Computed values

crystal	space group	theory	formation energy [eV/atom]	experimental value
SrCl2	P42/mnm	r²SCAN	-2.80	SrCl2 (Fm-3m): formation enthalpy = -829 kJ/mol, or -2.86 eV/atom (298 K)
Sr2GaRuO6	I4/m, #87	r²SCAN	-2.29	-
Cu2MnTiO6	P2_1/m, #11	r2SCAN+U	-1.84	-
HfWO4	P2_1/c, #14	r²SCAN	-2.93	-
Pb5SnO8	P2/m	r2SCAN+rVV10	-1.39	-
CoPdGe	Cmcm, #63	r²SCAN	-0.20	-
FeSc2TaS6	P-31m, #162	HSE06+D3	-1.57	-
CuPI5	P1	r2SCAN+rVV10	-0.09	-
Tl2MnF6	F-43m, #216	r²SCAN	-2.31	-
Fe3Ga2Te6	P-3m1, #164	r²SCAN	-0.12	-
RuRh2PtAl4	P4/mmm	r²SCAN	-1.08	-
Zr3Co3GaSi2	Pnma, #62	r²SCAN	-0.72	-
Fe14O21·2H2O	C2	r2SCAN+U+rVV10	-1.58	-
LaAu2InO4	P-1	r²SCAN	-1.76	-
SnTaO2N	P-1	rev-vdW-DF2	-1.74	-
Mn(NH2)2	P4_2/nmc, #137	r2SCAN+rVV10	-0.39	-